We ran GGA-PBEsol on a neutral Cu vacancy in PdNiCu (I4mm) (27-atom cell) and found that its mean outward shift of the defect site's first shell of neighbours is -0.023 Å and its largest shift of a host atom is 0.058 Å.
We ran r²SCAN on a neutral F vacancy in VF3 (Pm-3m) (32-atom cell) and found that its mean outward shift of the defect site's first shell of neighbours is 0.030 Å and its largest shift of a host atom is 0.157 Å.